With r²SCAN+D3(BJ)-ATM, we obtain for C<sub>10</sub>H<sub>8</sub>N<sub>2</sub>S<sub>2</sub> (#14) (at 4 GPa) (remark: doubtful) a conduction-band effective mass of 1.07 m_0.

Calculations on SrI<sub>2</sub> (#166) with PBE0 yield a theoretical E<sub>g</sub>^dir of 5.859 eV.

Calculations on SrLu<sub>2</sub>HfO<sub>6</sub> (#148) (on the lattice of SrLa2HfO6) with PBEsol yield a conduction-band effective mass of 0.42 m_0.

With PBEsol, we obtain for CaGa<sub>2</sub>S<sub>4</sub> (#97) a hole eff. mass (directional harmonic avg.) of 0.732 m_0.

Calculations on Ag4SnSiS2Te4 (Cm) with HSE06 yield a lattice parameter a of 7.465 Å, a b lattice parameter of 13.38 Å, a lattice parameter c of 6.899 Å, a calculated density of 5.559 g cm⁻³, an average nearest-neighbor distance of 2.495 Å and a conventional unit-cell parameter β of 91.75 °.

Calculations on RuCu4Al5 (C2/m) with PBEsol yield a θ<sub>D</sub> from the mean sound velocity of 478.3 K.

With r2SCAN, we obtain for AgAl2Te4 (P-42m) a DOS near E<sub>F</sub> (about ±0.2 eV) of 0.476 states/eV per atom, an arithmetic mean of the Voigt and Reuss shear moduli of 12.32 GPa, a polycrystalline Young's modulus (Hill) of 32.75 GPa, a C<sub>11</sub> of 47.19 GPa, a C<sub>12</sub> of 33.80 GPa and a C<sub>13</sub> of 20.70 GPa.

Calculations on CoNiGe<sub>2</sub>Si<sub>2</sub> (#160) (at 5 GPa) with r2SCAN yield a lattice parameter a of 3.827 Å, a lattice parameter c of 18.92 Å, a calculated density of 6.625 g cm⁻³, an average nearest-neighbor distance of 2.294 Å, a shortest center-to-vertex distance in the Si coordination polyhedron of 2.233 Å and a longest Si–neighbour distance in the first coordination sphere of 2.350 Å.